[rev-vdW-DF2] trigonal Sn2Ge2SSe7 (P3m1), neutral tin interstitial, 36-atom cell, from the pure elements: defect formation enthalpy ΔH_f = -0.03 eV
[hybrid DFT (HSE06)] monoclinic Ba2GeNAs (P21/m), (0 1 0) slab, 8.4 Å film: conduction band minimum below the vacuum level = 2.24 eV